| crystal | space group | system | functional | remark | result |
|---|---|---|---|---|---|
| beta-Si3N4 | #176 | C interstitial, q = -2, without phonon-carrier scattering, orientational average | r2SCAN + T-matrix and Boltzmann transport | this method missed its lab check on dopants that give free carriers; the defect's scattering is probably a little low; rough, as it's largely extrapolated to long waves; this method makes the pure crystal's conductivity far too high | lattice part of the thermal conductivity at 300 K with 1 × 10²¹ defects per cm³ 27.6 W/(m·K) |
| tetragonal rutile SnO2 | - | Sn-site Al, neutral charge state, 1 unpaired electron, defect concentration 1 × 10²⁰ cm⁻³ | HSE06 (partly with r2SCAN force constants) + T-matrix and Boltzmann transport | the same calculation in r2SCAN missed its lab check; leaves out scattering by the defect's spin or reorientation | 300 K lattice thermal conductivity k_⊥c 28.4 W/(m·K); κ_ph(300 K) along c 42.7 W/(m·K) |
| GaInZnO4 | #160 | H interstitial, ordered host, 1×10²⁰ defects per cm³ in charge state +1, excluding free-carrier scattering | PBEsol (partly with r2SCAN force constants) + T-matrix and Boltzmann transport | the same calculation in r2SCAN missed its lab check on dopants that give free carriers; the defect's scattering is probably a little low; the real, disordered material conducts heat much less well; rough, as an atom is too loosely held to be harmonic | κ_ph(300 K) along c 12.4 W/(m·K) |
| wurtzite AlN | #186 | N-site C, 1×10²⁰ cm⁻³ defects in the +5 charge state, C displaced on relaxation into an interstitial–vacancy-like pair, without phonon–carrier scattering | PBEsol (partly with r2SCAN force constants) + T-matrix and Boltzmann transport | the same calculation in r2SCAN missed its lab check on dopants that give free carriers; the defect's scattering is probably a little low | 300 K lattice thermal conductivity k_⊥c 85.2 W/(m·K); κ_ph(300 K) along c 83.3 W/(m·K) |
| 4H-SiC | #186 | C-site Ca, 4H, C(h) site, q = +2, Ca off-center, no phonon–carrier scattering, orientational average | HSE06 (partly with r2SCAN force constants) + T-matrix and Boltzmann transport | the same calculation in r2SCAN missed its lab check on dopants that give free carriers; the defect's scattering is probably a little low; may not be converged in the phonon mesh; rough, as its electronic state depends on the k-points | lattice contribution to the thermal conductivity at 300 K with 1 × 10¹⁷ defects per cm³ 467 W/(m·K); κ_lat(300 K) at a defect concentration of 1×10¹⁸ cm⁻³ 435 W/(m·K); κ_L at 300 K with 1 × 10¹⁹ defects/cm³ 316 W/(m·K); lattice thermal conductivity κ_L (300 K, 1e20 defects/cm³) 148 W/(m·K) |
| wurtzite GaN | #186 | Ga-site W, charge state +1, 2 unpaired electrons, free-carrier scattering neglected, defect concentration 1 × 10²⁰ cm⁻³, directionally averaged | r2SCAN + T-matrix and Boltzmann transport | this method missed its lab check on dopants that give free carriers; the defect's scattering is probably a little low; leaves out scattering by the defect's spin or reorientation | κ_lat at 300 K with the defect modeled as a pure force-constant perturbation 158 W/(m·K) |
| zinc-blende Ge0.5Si0.5 | - | Si-site Ir, ordered host, 1×10²⁰ defects per cm³ in charge state +1, excluding free-carrier scattering | PBEsol (partly with r2SCAN force constants) + T-matrix and Boltzmann transport | the same calculation in r2SCAN missed its lab check on dopants that give free carriers; from a small supercell, whose images affect the defect strongly; the real, disordered material conducts heat much less well | lattice thermal conductivity κ_L at 300 K for a boundary mean free path of 20 nm 7.11 W/(m·K); lattice thermal conductivity κ_L at 300 K for a boundary mean free path of 100 nm 13.7 W/(m·K); lattice thermal conductivity κ_L at 300 K for a boundary mean free path of 1000 nm 21.3 W/(m·K) |
| C | Fd-3m | Ti on C's site, charge -1, 1 unpaired electron, no free-carrier scattering, 1e20 defects/cm³ | r2SCAN + T-matrix and Boltzmann transport | this method missed its lab check on dopants that give free carriers; leaves out scattering by the defect's spin or reorientation; rough, as its electronic state depends on the k-points | lattice thermal conductivity κ_L at 300 K for a boundary mean free path of 20 nm 59.6 W/(m·K); lattice thermal conductivity κ_L at 300 K for a boundary mean free path of 100 nm 150 W/(m·K); lattice thermal conductivity κ_L at 300 K for a boundary mean free path of 1000 nm 261 W/(m·K) |
| corundum (Al2O3) | - | P interstitial, q = -1, defect density 1×10²⁰ cm⁻³, without phonon-carrier scattering | HSE06 (partly with r2SCAN force constants) + T-matrix and Boltzmann transport | the same calculation in r2SCAN missed its lab check on dopants that give free carriers; the defect's scattering is probably a little low | 300 K lattice thermal conductivity k_⊥c 23.0 W/(m·K); κ_ph(300 K) along c 23.8 W/(m·K) |
| monoclinic HfO2 | - | Hf-site Cu, charge -2, 1 unpaired electron, off-site Cu, no free-carrier scattering, 1×10²⁰ cm⁻³, direction-averaged | PBEsol (partly with r2SCAN force constants) + T-matrix and Boltzmann transport | the same calculation in r2SCAN missed its lab check on dopants that give free carriers; the defect's scattering is probably a little low; leaves out scattering by the defect's spin or reorientation; the host's anharmonic force constants fit less well than usual | lattice thermal conductivity κ_L at 300 K for a boundary mean free path of 20 nm 4.49 W/(m·K); lattice thermal conductivity κ_L at 300 K for a boundary mean free path of 100 nm 6.57 W/(m·K); lattice thermal conductivity κ_L at 300 K for a boundary mean free path of 1000 nm 8.97 W/(m·K) |
| cubic BAs | F-43m | interstitial Mo, neutral, 1e20 defects/cm³ | PBEsol (partly with r2SCAN force constants) + T-matrix and Boltzmann transport | the same calculation in r2SCAN missed its lab check; from a small supercell, whose images affect the defect strongly; the force constants are rough | lattice thermal conductivity κ_L at 300 K with the defect modeled as a massless force-constant perturbation 95.2 W/(m·K) |
| alpha-Ga2O3 | - | Ga-site W, q = +3, defect density 1×10²⁰ cm⁻³, without phonon-carrier scattering | PBEsol (partly with r2SCAN force constants) + T-matrix and Boltzmann transport | the same calculation in r2SCAN missed its lab check on dopants that give free carriers; the defect's scattering is probably a little low | 300 K lattice thermal conductivity k_⊥c 11.2 W/(m·K); κ_ph(300 K) along c 11.9 W/(m·K) |
| zinc-blende GaSb | F-43m | N on Sb's site, neutral, 1e20 defects/cm³ | PBEsol (partly with r2SCAN force constants) + T-matrix and Boltzmann transport | the same calculation in r2SCAN missed its lab check; the host's gap nearly or wholly closes in this functional; sensitive to a small gap between the defect's levels | lattice thermal conductivity κ_L at 300 K for a boundary mean free path of 20 nm 2.97 W/(m·K); lattice thermal conductivity κ_L at 300 K for a boundary mean free path of 100 nm 5.87 W/(m·K); lattice thermal conductivity κ_L at 300 K for a boundary mean free path of 1000 nm 11.8 W/(m·K) |
| zinc-blende ZnSe | F-43m | C on Zn's site, neutral | HSE06 (partly with r2SCAN force constants) + T-matrix and Boltzmann transport | the same calculation in r2SCAN missed its lab check; from a small supercell, whose images affect the defect strongly | lattice contribution to the thermal conductivity at 300 K with 1 × 10¹⁷ defects per cm³ 17.5 W/(m·K); κ_lat(300 K) at a defect concentration of 1×10¹⁸ cm⁻³ 17.1 W/(m·K); κ_L at 300 K with 1 × 10¹⁹ defects/cm³ 14.6 W/(m·K); lattice thermal conductivity κ_L (300 K, 1e20 defects/cm³) 8.60 W/(m·K); lattice part of the thermal conductivity at 300 K with 1 × 10²¹ defects per cm³ 3.14 W/(m·K) |
| wurtzite InN | - | In-site Ti, q = +1, defect density 1×10²⁰ cm⁻³, without phonon-carrier scattering, orientational average | PBEsol (partly with r2SCAN force constants) + T-matrix and Boltzmann transport | the same calculation in r2SCAN missed its lab check on dopants that give free carriers; from a small supercell, whose images affect the defect strongly; the host's gap nearly or wholly closes in this functional | κ_L (300 K, defect mass perturbation only) 74.6 W/(m·K) |
| zinc-blende AlSb | - | Al-site P, charge state +1, 1 unpaired electron, free-carrier scattering neglected | PBEsol (partly with r2SCAN force constants) + T-matrix and Boltzmann transport | the same calculation in r2SCAN missed its lab check on dopants that give free carriers; the defect's scattering is probably a little low; leaves out scattering by the defect's spin or reorientation; from a small supercell, whose images affect the defect strongly | lattice contribution to the thermal conductivity at 300 K with 1 × 10¹⁷ defects per cm³ 40.7 W/(m·K); κ_lat(300 K) at a defect concentration of 1×10¹⁸ cm⁻³ 40.2 W/(m·K); κ_L at 300 K with 1 × 10¹⁹ defects/cm³ 36.2 W/(m·K); lattice thermal conductivity κ_L (300 K, 1e20 defects/cm³) 22.3 W/(m·K); lattice part of the thermal conductivity at 300 K with 1 × 10²¹ defects per cm³ 8.40 W/(m·K) |
| Ge-I | - | substitutional Er, q = +1, Er relaxed off-site, no electron–phonon scattering | r2SCAN + T-matrix and Boltzmann transport | this method missed its lab check on dopants that give free carriers; rough, as it's largely extrapolated to long waves; rough, as its electronic state depends on the k-points; sensitive to a small gap between the defect's levels; its structure depends on the supercell's size | lattice part of the thermal conductivity at 300 K with 1 × 10²¹ defects per cm³ 7.72 W/(m·K) |
| zinc-blende BP | - | Cl interstitial, q = +1, defect density 1×10²⁰ cm⁻³, without phonon-carrier scattering | HSE06 (partly with r2SCAN force constants) + T-matrix and Boltzmann transport | the same calculation in r2SCAN missed its lab check on dopants that give free carriers; from a small supercell, whose images affect the defect strongly | lattice thermal conductivity κ_L at 300 K for a boundary mean free path of 20 nm 27.7 W/(m·K); lattice thermal conductivity κ_L at 300 K for a boundary mean free path of 100 nm 62.8 W/(m·K); lattice thermal conductivity κ_L at 300 K for a boundary mean free path of 1000 nm 115 W/(m·K) |
| BN | F-43m | H on N's site, neutral, H relaxed off the site | PBEsol (partly with r2SCAN force constants) + T-matrix and Boltzmann transport | the same calculation in r2SCAN missed its lab check; from a small supercell, whose images affect the defect strongly; rough, as a distortion around the defect is nearly unstable | lattice contribution to the thermal conductivity at 300 K with 1 × 10¹⁷ defects per cm³ 863 W/(m·K); κ_lat(300 K) at a defect concentration of 1×10¹⁸ cm⁻³ 820 W/(m·K); κ_L at 300 K with 1 × 10¹⁹ defects/cm³ 617 W/(m·K); lattice thermal conductivity κ_L (300 K, 1e20 defects/cm³) 273 W/(m·K); lattice part of the thermal conductivity at 300 K with 1 × 10²¹ defects per cm³ 82.3 W/(m·K) |
| zinc-blende GaAs | #216 | Co interstitial, defect conc. 1E20/cm3, q = +1, 2 unpaired e⁻, excl. free-carrier scattering | r2SCAN + T-matrix and Boltzmann transport | this method missed its lab check on dopants that give free carriers; the defect's scattering is probably a little low; leaves out scattering by the defect's spin or reorientation | lattice thermal conductivity κ_L at 300 K with the defect modeled as a massless force-constant perturbation 35.3 W/(m·K) |
| rutile GeO2 | - | Ge-site W, q = +2, defect density 1×10²⁰ cm⁻³, without phonon-carrier scattering, orientational average | HSE06 (partly with r2SCAN force constants) + T-matrix and Boltzmann transport | the same calculation in r2SCAN missed its lab check on dopants that give free carriers; the defect's scattering is probably a little low | lattice thermal conductivity κ_L at 300 K for a boundary mean free path of 20 nm 12.5 W/(m·K); lattice thermal conductivity κ_L at 300 K for a boundary mean free path of 100 nm 20.0 W/(m·K); lattice thermal conductivity κ_L at 300 K for a boundary mean free path of 1000 nm 28.3 W/(m·K) |
| wurtzite ZnO | P63mc | interstitial As, charge +3, no free-carrier scattering, 1e20 defects/cm³, averaged over directions | r2SCAN + T-matrix and Boltzmann transport | this method missed its lab check on dopants that give free carriers; the defect's scattering is probably a little low; its structure depends on the supercell's size | lattice thermal conductivity κ_L at 300 K with the defect modeled as a massless force-constant perturbation 20.7 W/(m·K) |
| cubic InP | #216 | In-site K, charge state -2, off-center K, free-carrier scattering neglected, defect concentration 1×10²⁰ cm⁻³ | PBEsol (partly with r2SCAN force constants) + T-matrix and Boltzmann transport | the same calculation in r2SCAN missed its lab check on dopants that give free carriers; the defect's scattering is probably a little low | lattice thermal conductivity κ_L at 300 K for a boundary mean free path of 20 nm 2.81 W/(m·K); lattice thermal conductivity κ_L at 300 K for a boundary mean free path of 100 nm 4.69 W/(m·K); lattice thermal conductivity κ_L at 300 K for a boundary mean free path of 1000 nm 7.29 W/(m·K) |
| c-In2O3 | - | O-site As, 1×10²⁰ cm⁻³ defects in the +3 charge state, As displaced on relaxation into an interstitial–vacancy-like pair, without phonon–carrier scattering | HSE06 (partly with r2SCAN force constants) + T-matrix and Boltzmann transport | the same calculation in r2SCAN missed its lab check on dopants that give free carriers | κ_L (300 K, defect mass perturbation only) 12.5 W/(m·K) |